Calculated properties

| formula | case | functional | remark | E_ads of the molecule (negative = bound) [eV] |
|---|---|---|---|---|
| bare TiN(100) | MoO2Cl2 adsorbed on a full inhibitor layer of acetic acid (bound by AcOH → C2H3O2* + ½ H2; 5.6 per nm²), less one molecule per cell,, 1.78 nm² cell | rev-vdW-DF2//r2SCAN+rVV10 | not checked against measurements | -2.29 |